{"compound": "IrAl", "space_group": "No. 221", "system": "unsupported (110) film with a thickness of 1.06 nm, made, 5 atomic layers, with 7.9 O atoms/nm² adsorbed in an ordered layer on the top face, 300 K, current along [1-10]", "method": "RPBE on rescaled r2SCAN geometries", "remark": "not checked against measurements", "width-normalised Sharvin conductance G_Sh/W [G₀/nm]": 4.03, "Sharvin conductance per unit cross section G_Sh/A [×10¹⁵ S/m²]": 0.291, "ballistic conductance per area normalized to the bulk value": 0.907, "electrical conductivity normalized to the bulk value for the same constant relaxation time": 0.588, "G_bal/G_bal,clean along the same crystal direction": 0.552}
{"compound": "NiSi", "space_group": "Pnma", "system": "interstitial H, another low site, H next to 2 Ni and 2 Si, 1.58 Å from the nearest ideal Ni site", "method": "DFT (r2SCAN)", "Bader charge on H [e]": -0.44, "V_Bader(H) [Å³]": 3.6}
{"compound": "rearranged form of bare monoclinic HfO2(001), after replacing 8.5 O per nm² by S", "system": "reaction O(surface) + 1/2 S2(g) → S(surface) + 1/2 O2(g), 1.05 nm² cell", "method": "r2SCAN+rVV10", "remark": "not checked against measurements; a rebuilt layer, which a real surface needn't reach", "mean reaction energy between zero coverage and this coverage [eV]": 1.89}
{"compound": "clean tetragonal SrTiO3(001) with TiO2 as the outermost layer", "system": "etch step *Ti + *OH + HBr(g) → *Ti-Br + H2O(g) (HBr turning OH into H2O, with its Br going to Ti; once the site has reacted with 1 HBr), 1.21 nm² cell", "method": "ωB97M-V//r2SCAN+rVV10", "remark": "not checked against measurements; a barrierless path may exist; the reference surface relaxed to a lower form", "E(TS) − E(adsorbed state) [eV]": 0.16, "apparent activation barrier relative to the separated reactants [eV]": -0.42, "energy barrier of the back reaction from the adsorbed products [eV]": 0.57, "overall barrier including desorption (largest rise from any state to a later one) [eV]": 0.78}
{"compound": "SiF2* on Si-terminated TiSi2(021) (C49 phase, cell with a < c < b)", "method": "rev-vdW-DF2", "remark": "this method missed its lab check on binding energies", "adsorption free energy in the harmonic approximation at 200 °C and 10 Pa [eV]": -0.61, "adsorption free energy in the harmonic approximation at 300 °C and 10 Pa [eV]": -0.36, "adsorption free energy in the harmonic approximation at 400 °C and 10 Pa [eV]": -0.11}
{"compound": "reaction 2 Ru(C6H6)(chd)(g) + 3 SiH3N(CH3)2(g) → Ru2Si3(s) + 2 C6H6(g) + 3 CH3NCH2(g) + 6 C2H2(g) + 8 H2(g)", "system": "chd: 1,3-cyclohexadiene", "method": "CCSD(T) with measured sublimation enthalpies and rev-vdW-DF2's formation energy of the solid", "change in enthalpy on reaction, ΔH, at 298 K [eV]": 11.09}
{"compound": "S replacing Ni at the coincidence interface of NiAl(110) with O-terminated α-quartz SiO2(0001)", "system": "substituting for Ni 0.2 Å from the interface plane, one solute atom per 1.74 nm², matched at 15:8 surface cells, rotated by 30°, SiO2 strained by 2.9% and 0.8%", "method": "DFT (r2SCAN)", "remark": "not checked against measurements; an idealized interface, with no sites tried inside the SiO2; the partner has distorted; the solute relaxes over 1 Å off that site", "energy of the segregated solute minus that of the solute on a substitutional site in bulk NiAl [eV]": -3.51}
{"compound": "cubic diamond (C)", "system": "substitutional O impurity (O_C), charge +1, 1 unpaired electron, no free-carrier scattering, 1e20 defects/cm³", "method": "PBEsol (partly with r2SCAN force constants) + T-matrix and Boltzmann transport", "remark": "the same calculation in r2SCAN missed its lab check on dopants that give free carriers; leaves out scattering by the defect's spin or reorientation; from a small supercell, whose images affect the defect strongly", "200 K lattice thermal conductivity [W m⁻¹ K⁻¹]": 1840, "400 K lattice thermal conductivity [W m⁻¹ K⁻¹]": 634, "600 K lattice thermal conductivity [W m⁻¹ K⁻¹]": 487}
{"compound": "H interstitial in amorphous In-Ga-O (In:Ga = 1:1)", "system": "180-atom sample no. 2, Fermi level at the conduction band minimum, against ½H2", "method": "hybrid DFT (HSE06)", "remark": "a learned potential made the glass; the activation energy is too high, to judge by measurements; the highest saddle's energy is only estimated", "combined formation (lowest) and long-range migration energy, E_f + E_b, in the +1 charge state [eV]": 0.25}
{"compound": "amorphous SiO2 with a surface OH concentration of 4.1 × 10¹⁴ cm⁻²", "system": "etch step (*O)3SiCl + HF(g) → (*O)2SiClF + *OH (HF breaking the Si-O back bond), at the Si that starts bonded to O at 1.61, O at 1.63, O at 1.64 and Cl at 2.01 Å, whose 1.64 Å bond breaks, 1.45 nm² cell", "method": "HSE06-D3(BJ)//r2SCAN+rVV10 with a ωB97M-V cluster correction", "remark": "not checked against measurements; one patch of a glass that a learned potential made; one site of one small amorphous model; the surface is metastable, as it has a lower form", "reactant adsorption energy (negative if bound) [eV]": -0.63, "E_rxn (product minus isolated reactants) [eV]": -1.18}
{"compound": "gas-phase reaction Sb(OMe)3 → Sb(OMe)2 + OMe", "method": "CCSD(T)//PBE0-D3(BJ)", "remark": "not checked against measurements", "BDE_298 [kJ mol⁻¹]": 323.5}
{"compound": "Ru(0001) (clean surface)", "system": "C atom (bonded to 2 C, and to 3 Ru of the surface; one of 2 alike) of intact adsorbed 3-hexyne, coverage 0.99 per nm²", "method": "r2SCAN ΔSCF on r2SCAN+rVV10 geometries", "remark": "not checked against measurements", "core-level C 1s binding-energy shift (relative to C bonded to 2 C in gaseous hexyne, after adding the adsorbate-free surface's work function) [eV]": -0.75, "initial-state part of the C 1s shift (relative to C bonded to 2 C in gaseous hexyne, after adding the adsorbate-free surface's work function) [eV]": 2.89, "final-state (screening) part of the C 1s shift (relative to C bonded to 2 C in gaseous hexyne, after adding the adsorbate-free surface's work function) [eV]": -3.64}
{"compound": "gas-phase reaction BEt3 + H2O → BEt2(OH) + C2H6", "method": "transition-state theory on PBE0-D3(BJ)", "remark": "not checked against measurements; the barrier from the reactants' complex may be much higher", "log10 of the pseudo-first-order rate constant in s⁻¹ at 100 Pa of co-reactant and 200 °C": -6.5, "log10 of the pseudo-first-order rate constant in s⁻¹ at 100 Pa of co-reactant and 300 °C": -5.0, "log10 of the pseudo-first-order rate constant in s⁻¹ at 100 Pa of co-reactant and 400 °C": -3.9}
{"compound": "Pca2_1 Hf0.5Zr0.5O2 (011) slab in vacuum (8 cation layers)", "system": "polar axis c, Hf and Zr in alternate planes, with 1 × (O replaced by NH) on each face per 37 Å² cell, faces named by its polarization as cut", "method": "PBEsol on r2SCAN+rVV10 geometries", "remark": "not checked against measurements; the film left that phase as it relaxed, and what it became depends on the search; sensitive to the arrangement of H", "vacuum level of the positively polarized surface relative to the negatively polarized surface [eV]": -0.03}
{"compound": "zinc-blende BAs", "system": "P interstitial (P_i)", "method": "G0W0@r2SCAN + r2SCAN relaxation energies", "remark": "a lower state may be missing; not converged with the cell's size; a charge may not be stable; not checked against measurements", "(0/-1) defect level above the top of the valence band [eV]": 0.96}
{"compound": "interstitial O at the Σ3 (112)[1-10] symmetric tilt grain boundary in fluorite CoSi2", "system": "one solute atom per 1.04 nm²", "method": "RPBE", "remark": "not checked against measurements; the fracture surfaces are metastable", "Rice-Wang ΔW_sep per solute, no solute migration to a better surface site after cleavage (< 0 embrittling) [eV]": -1.00}
{"compound": "CHCC(O)CHC adsorbate on Ir(211)", "method": "rev-vdW-DF2", "remark": "this method missed its lab check", "formation energy w.r.t. CH4(g) + H2O(g) + H2(g) [eV]": 5.34}
{"compound": "otherwise H-covered Si(110)", "system": "band of the antisymmetric Si-Cl stretch of Cl bonded to Si (2 modes per cell) at the reacting site after the step SiHCl3(g) → SiCl3* + H* (at two bonded surface atoms (bare Si and bare Si)), 1.3 nm² cell", "method": "rev-vdW-DF2", "remark": "the product may have lower forms", "⟨d⟩ of the stretching bonds [Å]": 2.069}
{"compound": "polar orthorhombic (Pca21) HfO2 with Y on 6.25% of the cation sites and compensating vacancies on 1.56% of the O sites", "system": "(001) film at -3% biaxial strain, one quasi-random Hf30Y2O63 cell, single domain, axis 1 the long one and 3 along the polarization as counted from fluorite", "method": "DFT (PBEsol)", "remark": "not checked against measurements", "elastic stiffness coefficient c44 (Voigt notation) [GPa]": 89, "elastic stiffness coefficient c55 (Voigt notation) [GPa]": 94, "elastic stiffness coefficient c66 (Voigt notation) [GPa]": 140}
{"compound": "MoCoB", "space_group": "Pnma", "system": "r2SCAN structure, axes b < a < c", "method": "PBEsol + Boltzmann transport with a constant mean free path", "remark": "the same calculation in r2SCAN missed its lab check", "apparent carrier concentration from the magnitude of the mean Hall coefficient at 295 K [×10²² cm⁻³]": 1.06, "ratio of Hall mobility to mean free path (in nm) at 295 K [cm²/Vs]": 1.75}
{"compound": "3C-SiC", "system": "Li substituting for C (Li_C)", "method": "hybrid DFT (HSE06)", "d_NN(Li–C) at q = 0 [Å]": 1.93, "off-centre displacement of the Li atom at charge 0 [Å]": 1.65}
{"compound": "KHg2-type SrAl2", "system": "r2SCAN structure, axes a < c < b", "method": "LAK", "G/A (ballistic) across (111) [×10¹⁵ S/m²]": 0.131}
{"compound": "amorphous InGaZnO4 with a low mass density of 4.75 g cm⁻³", "system": "O atom (bonded to 1 In and 3 Zn at 1.90 to 2.15 Å), defect-free, quenched sample 2", "method": "DFT (r2SCAN)", "remark": "such values missed their lab check; a learned potential made the glass", "¹⁷O quadrupolar coupling constant C_Q [MHz]": 1.40, "EFG asymmetry parameter η": 0.54}
{"compound": "polar orthorhombic (Pca21) Hf0.5Zr0.5O2 with Sn on 18.8% of the cation sites", "system": "stress-free, one quasi-random Hf13Zr13Sn6O64 cell, uniform polarization reversal with the polar and spacer layers swapping roles", "method": "DFT (PBEsol)", "remark": "the same calculation in r2SCAN+rVV10 missed its lab check; real films switch at far lower fields", "E_c,int from the path's maximum slope, forward direction [MV/cm]": 7.2, "E_c (intrinsic, max. path slope, backward) [MV/cm]": 8.2}
{"compound": "tetragonal P42/nmc ZrO2 with Mn substituting 6.25% of the cation sites and charge-compensating vacancies on 3.12% of the O sites", "system": "stress-free, one quasi-random Zr30Mn2O62 cell", "method": "r2SCAN+rVV10", "ECN(Mn)": 5.2, "mean bond distance of Mn to its bonded neighbours [Å]": 2.142, "ECN(Zr)": 6.7, "mean bond distance of Zr to its bonded neighbours [Å]": 2.153, "ECN(O)": 3.4, "mean bond distance of O to its bonded neighbours [Å]": 2.153}
{"compound": "the gas-phase reaction HN(CH3)2 + Si(NH2)(OSiH3)3 → NH3 + Si(OSiH3)3(N(CH3)2)", "system": "second reactant: a molecular model of an amino group on oxide; surface modeled: silicon oxynitride", "method": "ωB97M-V//ωB97X-D3(BJ)", "remark": "not checked against measurements", "enthalpy change of the reaction at 298 K [kJ mol⁻¹]": -4.2, "reaction Gibbs energy Δ_rG at 100 °C and 1 bar [kJ mol⁻¹]": 5.7, "reaction Gibbs energy Δ_rG at 200 °C and 1 bar [kJ mol⁻¹]": 8.9, "reaction Gibbs energy Δ_rG at 300 °C and 1 bar [kJ mol⁻¹]": 12.2, "reaction Gibbs energy Δ_rG at 400 °C and 1 bar [kJ mol⁻¹]": 15.5}
{"compound": "aluminum cluster (n = 6) on a monolayer WS2 support", "system": "lowest flat-lying form", "method": "r2SCAN+rVV10", "min. d(Al–Al), intracluster [Å]": 2.58, "shortest distance to a surface S atom [Å]": 2.43, "sum of the Hirshfeld spin moments of the cluster atoms [Bohr magnetons]": 1.1, "adhesion energy relative to the free cluster frozen in its supported geometry (positive = bound) [eV]": 2.00}
{"compound": "a free-standing (001) film of 6 cation layers cut from θ (C2/m) Al2O3", "system": "indexed on a 11.8 × 2.9 × 5.6 Å cell, 2×1 cell, with 2 × (O replaced by NH) on each face per 34 Å² cell", "method": "one-shot HSE06 on r2SCAN+rVV10 orbitals and geometries", "remark": "not checked against measurements", "surface energy (mean of both faces, relative to the crystal and free NH3 and H2O at 0 K) [J/m^2]": 2.50, "energy relative to the bulk α (corundum, R-3c) phase and free NH3 and H2O at 0 K [meV per cation]": 489.8, "energy of the crystal that it was cut from relative to the bulk α (corundum, R-3c) phase [meV per cation]": 45.1, "reaction energy ΔE per replacement of O with NH on the pristine film, consuming NH3 and releasing H2O (negative if favourable) [eV]": 0.160}
{"compound": "molecular O2 at an interstitial site in a-In-Ga-O (In:Ga atomic ratio 2:1)", "method": "DD-PBE0", "remark": "a learned potential made the glass; not checked against measurements, and a related check on crystals missed", "SD of ε(0/-2) over sites next to voids [eV]": 0.37, "SD of ε(0/-1) over sites next to voids [eV]": 0.48, "SD of ε(-1/-2) over sites next to voids [eV]": 0.43}
{"compound": "CaTiO3 in the perovskite structure with 1 La and 1 Al substituting for Ca and Ti, respectively, per 8 f.u.", "system": "one quasi-random cell, stress-free, space group P1", "method": "HSE06 on r2SCAN+rVV10 geometries", "remark": "not checked against measurements", "calculated band gap [eV]": 3.83}
{"compound": "all-amorphous Al2O3/Si3N4 layer stack", "system": "interface 2", "method": "hybrid DFT (HSE06)", "remark": "one small model of the interface; this method missed its lab check", "valence band maximum of amorphous Si3N4 relative to that of amorphous Al2O3 [eV]": 2.14, "height of the amorphous Al2O3 conduction band edge above that of amorphous Si3N4 [eV]": -1.15}
{"compound": "CO2* → CO* + O* on Rh(111) precovered with 6.0 O/nm²", "system": "1.01 nm² cell", "method": "rev-vdW-DF2", "remark": "this method missed its lab check on clean surfaces' barriers; the barrier may be too high, as the path starts above the reactants' lowest state", "activation energy from the adsorbed reactant [eV]": 1.33, "reverse activation energy relative to the separately adsorbed products [eV]": 1.41, "transition-state level on the energy profile, with the gas-phase reactant as zero [eV]": 1.04, "E_TS(covered) − E_TS(clean), both relative to the gas phase [eV]": 0.73}